DFT results

formula  space group  case  theory  remark  result
B19 MoIr  -  at 600 K  r2SCAN  metallic, and in good metals electrons carry most of the heat; by r2SCAN, their part is 64 W/(m K) at 300 K; the lattice part leaves out scattering by electrons, so may be too high  κ_lat (a axis) 8.6 W/mK; lattice thermal conductivity along the b axis 14 W/mK; lattice thermal conductivity κ_l in the c direction 6.8 W/mK
Sr₆YSc(BO₃)₆  R-3  at 600 K  r2SCAN  -  κ_lat (a axis) 1.1 W/mK; lattice thermal conductivity along the b axis 1.1 W/mK; lattice thermal conductivity κ_l in the c direction 1.2 W/mK
Y₂ScInS₆  R3  at 300 K  r2SCAN  -  κ_ph 2.4 W/mK; k_L (no isotope scattering) 2.4 W/mK; κ_lat (grain size 100 nm) 1.6 W/mK; lattice component of thermal diffusivity 1.5 mm²/s; ρc_v 1.62 MJ/(m³ K); heat-capacity-weighted anharmonic linewidth-to-frequency ratio in percent 2.7
Cs2Te5  Cmcm  at 300 K  r²SCAN+rVV10  -  κ_ph 0.64 W/mK; k_L (no isotope scattering) 0.65 W/mK; κ_lat (grain size 100 nm) 0.56 W/mK; lattice component of thermal diffusivity 0.66 mm²/s; ρc_v 0.98 MJ/(m³ K); heat-capacity-weighted anharmonic linewidth-to-frequency ratio in percent 4.0
Fe2(SeO3)3  P63/m  at 300 K  r²SCAN+U  -  κ_lat (a axis) 1.7 W/mK; lattice thermal conductivity along the b axis 1.7 W/mK; lattice thermal conductivity κ_l in the c direction 6.1 W/mK
SrMg₂CrN₄  Pmn2₁  at 300 K  r2SCAN  -  κ_lat (a axis) 9.1 W/mK; lattice thermal conductivity along the b axis 4.9 W/mK; lattice thermal conductivity κ_l in the c direction 7.0 W/mK
CaLa₂Se₄  P2/m  at 600 K  r²SCAN+rVV10  -  κ_lat (a axis) 1.5 W/mK; lattice thermal conductivity along the b axis 1.9 W/mK; lattice thermal conductivity κ_l in the c direction 1.1 W/mK
AgInSiSe4  I-4  at 600 K  r²SCAN+rVV10  -  κ_ph 0.96 W/mK; k_L (no isotope scattering) 0.97 W/mK; κ_lat (grain size 100 nm) 0.71 W/mK; lattice component of thermal diffusivity 0.60 mm²/s; ρc_v 1.60 MJ/(m³ K); heat-capacity-weighted anharmonic linewidth-to-frequency ratio in percent 5.2